Simulation summary

We ran optB88-vdW//r2SCAN+rVV10 on MoCl5 adsorbed on a full inhibitor layer of hexafluoroacetylacetone (enol) (bound by Hhfac → C5HO2F6* + ½ H2; 2.8 per nm²) on bare TiN(100) (1.78 nm² cell) (remark: not checked against measurements; the adsorbed precursor is ionized, so this holds only at about one per cell) and found that its molecular adsorption energy (negative if bound) is -0.82 eV.